Calculated properties

formula; system; theory; remark; isotropic ⁴³Ca hyperfine coupling a [MHz]; axial ⁴³Ca hyperfine coupling b (A∥ = a + 2b) [MHz]
GaN; scandium at the gallium position adjacent to calcium at the gallium position, charge 0, spin 1/2, about C1 symmetry, nucleus: Ca with 4 N at 2.19 to 2.25 Å, part of the defect, 2.25 Å from the atom with the most spin; DD-PBE0 on HSE06 geometries; the isotropic part lacks core polarization; -7.53; -7.12
AlN; calcium at the aluminum position adjacent to calcium at the aluminum position, charge -1, spin 1/2, about Cs symmetry, nucleus: Ca with 4 N at 2.18 to 2.24 Å, part of the defect, 2.21 Å from the atom with the most spin; PBEsol on HSE06 geometries; the isotropic part lacks core polarization; 4.89; -7.02